First-principles data

According to DFT (LDA), beta-tin elemental silicon has an electronic DOS in a window of about ±0.4 eV centered on the Fermi energy of 0.357 states/eV per atom.

At the DFT-PBEsol level, AlCo4Hf3 in R-3m (fixed Hf3Ru4Al cell) shows an electronic DOS in a window of about ±0.2 eV centered on the Fermi energy of 0.428 states/eV per atom, a modulus of rigidity (Hill average) of 65.68 GPa, a VRH-averaged elastic modulus E of 166.0 GPa, a single-crystal elastic constant C11 of 205.1 GPa, a single-crystal elastic constant C12 of 68.22 GPa and a single-crystal elastic constant C13 of 74.39 GPa.